DFT results

compound  space group  case  theory  electronic density of states at the Fermi energy, N(E_F) [states/(eV atom)]
Ta  Im-3m, No. 229  freestanding 0.23 nm thick membrane with (110) surface orientation, made, 1 monolayer  PBEsol on rescaled r²SCAN geometries  1.74